r2SCAN+rVV10 predicts that an isolated Zr adatom on the bare TiC(100) surface has a minimum adatom–C distance at the TS of the lowest-barrier hop of 1.97 Å, a Δz from the clean surface's topmost atom, at the saddle point of the hop with the lowest activation energy of 2.01 Å, a q_Bader at the saddle point of the easiest hop of 0.85 e and a magnitude of the Hirshfeld atomic spin population N↑ − N↓ of the adatom at the easiest hop's saddle point of 1.40 μB.